DFT-PBEsol run on In2Ga2BAs5 [C2, no. 5] (remark: doubtful: it relaxed to a cell whose proportions differ from the given one's by over 8%) finished: total-energy difference E − E(ordered I-4m2) = -0.827 meV per atom